At the r2SCAN level, Ta3WMo2 [P4/mmm, no. 123] shows a c-axis resistivity scaling figure of merit (ρ0λ) of 8.076 10⁻¹⁶ Ω m².